Simulation summary

crystal & theory & result \\
\hline
S-doped a-Ti₀.₅₀Si₀.₅₀/Si contact sample 11 (dopant on Si site 3, layer 1, coordination: 6 Ti + 2 Si) & r²SCAN (VASP, relaxed) & segregation energy from the bulk -2.81 eV; shift of the electron barrier 0.118 eV; volume added by the dopant 4.43 Å³ \\
Σ = 19 (116) CSL boundary in Cu with its loosely packed atom missing & r2SCAN meta-GGA & segregation energy per defect -0.177 eV; boundary energy 1.21 J/m²; excess volume 0.541 Å \\
O-doped Mo Σ19(116) grain boundary (dopants in interstitial positions 1 and 2 plus the roomy substitutional position) & PET-MAD (a learned potential) & segregation energy per defect -2.15 eV; excess volume 0.904 Å \\
selenium impurity occupying silicon site 1 in plane 3, surrounded by 4 Si, at an amorphous Ti₀.₅₀Si₀.₅₀ contact on silicon (wide sample 1) & r²SCAN (VASP, relaxed) & segregation energy from the bulk -0.211 eV; shift of the electron barrier -0.171 eV; volume added by the dopant -1.42 Å³ \\
S hopping along Sn(for Si¹⁺)-Te(for O)-Ge(for Si⁴⁺) at a Si(111)/SiO2 interface, model C (across 30: Si-O-Si 144°) & PET-MAD (a learned potential) & energy change in the hop 0.144 eV; migration barrier 0.779 eV \\
As for Si in plane 1 (site 2, with 2 Ti and 2 Si as neighbours) at a contact of amorphous Ti0.50Si0.50 on Si, sample 10 & HSE06 with spin–orbit coupling & segregation energy from the bulk -1.16 eV; shift of the electron barrier -0.068 eV \\
P_Si defect with 1 Ti and 4 Si in its coordination shell at site 5 in plane 1 of the Si/a-Ti₀.₅₀Si₀.₅₀ junction (wide sample 6) & r2SCAN meta-GGA & volume added by the dopant -4.04 Å³; energy left once the dopant is taken out 0.0010 eV; volume change left once the dopant is taken out, in size 0.037 Å³ \\
a Σ17(530) grain boundary in Cu with S for its tight atom & PET-MAD (a learned potential) & segregation energy per defect -0.949 eV; boundary energy 0.498 J/m²; excess volume 0.597 Å \\
a (10-14) grain boundary in Ru with O in hole 1 and its roomy atom taken out and O for its tight atom & PET-MAD (a learned potential) & segregation energy per defect -1.34 eV; boundary energy 0.527 J/m²; excess volume 1.03 Å \\
B_Si at the a-Ti₀.₅₀Si₀.₅₀/Si contact (plane 3, site 1, 4 Si neighbours, sample 11) & HSE06 with spin–orbit coupling & segregation energy from the bulk -0.99 eV; shift of the electron barrier 0.359 eV \\
Ru (101̄2) GB with C_i at site 2 in a 2× cell & r²SCAN (CP2K, on a learned potential's structure) & specific resistance 0.5323 fΩ m² \\
O hopping along O-Si⁴⁺-O at a Si(111)/SiO2 interface, model E (around 33: Si-O-Si 151° and 127°) & PET-MAD (a learned potential) & energy change in the hop 0.290 eV; migration barrier 0.929 eV \\
interstitial Al in the amorphous film of an a-Ti₀.₅₀(Si,Ge)0.50/Si₀.₅Ge₀.₅ contact (site 1, 1 Ti, 2 Ge and 1 Si neighbors, sample 11) & r²SCAN (VASP, relaxed) & segregation energy from the bulk 0.0457 eV; shift of the electron barrier -0.0973 eV; volume added by the dopant 0.677 Å³ \\
a Σ5(310) grain boundary in Mo with C in hole 1 and C in hole 2 and O for its tight atom & r2SCAN meta-GGA & segregation energy per defect -1.49 eV; excess volume 1.43 Å; specific resistance 1.740 fΩ m² \\
C_Si at the a-Ni₀.₅₀Si₀.₅₀/Si contact (plane 3, site 1, 4 Si neighbours, sample 3) & r²SCAN (VASP, relaxed) & segregation energy from the bulk -0.235 eV; shift of the electron barrier -0.017 eV; volume added by the dopant -17.7 Å³ \\
atomic oxygen on the Ag monolayer supported on Ti(0001) at a strain of +3% & PET-MAD (a learned potential) & O adsorption energy at 1/4 ML -2.37 eV; O adsorption energy from 1/4 to 1/2 ML -8.00 eV; O adsorption energy from 1/2 to 1 ML 5.21 eV; upright O vibration at 1/4 ML 495 cm⁻¹ \\
a Σ5(210) grain boundary in Co with Si in hole 1, in a 2-fold cell & PET-OMATPES (a learned potential) & segregation energy per defect -0.829 eV; boundary energy 1.03 J/m²; excess volume 0.580 Å \\
Si hop via Si³⁺-O-Si⁴⁺ in model B of the SiO₂/Si(001) interface (across 1, Si-O-Si bond angle 123°) under a strain of +3.0% & HSE06 hybrid DFT & formation energy relative to the atom in crystalline Si 2.73 eV; energy change in the hop 0.355 eV \\
atomic oxygen on the Pd monolayer supported on Au(111) & the mean of r²SCAN and BEEF-vdW & O adsorption energy at 1/4 ML -1.31 eV; O adsorption energy from 1/4 to 1/2 ML -0.955 eV; O adsorption energy from 1/2 to 1 ML 0.274 eV; change in work function at 1/4 ML 0.52 eV; upright O vibration at 1/4 ML 381 cm⁻¹; energy of swapping the top two layers under oxygen 0.32 eV/atom \\
B for Ge in plane 1 (site 3, with 1 Ti, 2 Ge and 1 Si as neighbours) at a contact of amorphous Ti0.33(Si,Ge)0.67 on Si0.5Ge0.5, sample 2 & HSE06 with spin–orbit coupling & segregation energy from the bulk 0.327 eV; shift of the electron barrier -0.196 eV \\
Si₀.₅Ge₀.₅/amorphous Ti₀.₅₀(Si,Ge)0.50 interface (sample 14) with Ga in place of Si at site 1 of layer 2 (neighboring atoms: 2 Ge and 2 Si) & r²SCAN (VASP, relaxed) & segregation energy from the bulk -0.565 eV; shift of the electron barrier 0.189 eV; volume added by the dopant 2.76 Å³ \\
a (11-21) grain boundary in Ru & r2SCAN meta-GGA & boundary energy 1.02 J/m²; excess volume 0.0537 Å; specific resistance 0.4093 fΩ m² \\
O₂ on W(110) in the presence of 3/4 ML of O adatoms & BEEF-vdW (VASP) & O2 dissociation barrier 0.00 eV; O2 dissociative adsorption energy -6.84 eV; work function before O2 arrives 6.20 eV \\
In for Si in plane 3 (site 4, with 1 Ti and 4 Si as neighbours) at a contact of amorphous Ti0.50Si0.50 on Si, sample 9 & r2SCAN meta-GGA & volume added by the dopant 9.02 Å³; energy left once the dopant is taken out 5e-05 eV; volume change left once the dopant is taken out, in size 0.012 Å³ \\
O/Re(0001) system at an applied strain of -2% & r²SCAN (our DFT code, four layers) & O adsorption energy at 1/4 ML -3.67 eV; O adsorption energy from 1/4 to 1/2 ML -3.59 eV; change in work function at 1/4 ML 0.027 eV; upright O vibration at 1/4 ML 558 cm⁻¹ \\
S_Si at the a-Ti₀.₅₀(Si,Ge)0.50/Si₀.₅Ge₀.₅ contact (sample 16, plane 1, site 3, neighbors: 2 Ti, 1 Ge, 2 Si) & PET-MAD (a learned potential, unrelaxed) & segregation energy from the bulk -1.85 eV \\
Pd hopping along Si³⁺-Si³⁺-O at a Si(001)/SiO2 interface, model B (entry 1: Si-Si 2.26 Å, Si-O-Si 123°) at +1.4% strain & PET-MAD (a learned potential) & energy change in the hop 1.87 eV; migration barrier 1.94 eV \\
Se_Ge defect at film site 1 of Ge/a-Ti₀.₅₀Ge₀.₅₀ interface sample 1 (coordination environment: 2 Ti, 3 Ge) & PET-MAD (a learned potential, unrelaxed) & segregation energy from the bulk -1.52 eV \\
O-to-O hopping of boron across Si⁴⁺ in glassy SiO₂ (model A, around site 79, ∠SiOSi = 137° and 138°) & PET-MAD (a learned potential) & energy change in the hop 0.700 eV; migration barrier 2.45 eV \\
Σ5(310) Co grain boundary with S at interstitial sites 1 and 3 & PET-OMATPES (a learned potential) & segregation energy per defect -1.99 eV; boundary energy -1.82 J/m²; excess volume 1.09 Å \\
In-doped a-Hf₀.₅₀Si₀.₅₀/Si contact sample 3 (dopant on Si site 1, layer 2, coordination: 1 Hf + 4 Si) & PET-MAD (a learned potential, unrelaxed) & segregation energy from the bulk -0.652 eV \\
a (20-21) grain boundary in Ru with O in hole 1 and C in hole 3 and its roomy atom taken out & PET-MAD (a learned potential) & segregation energy per defect -1.03 eV; excess volume 0.926 Å \\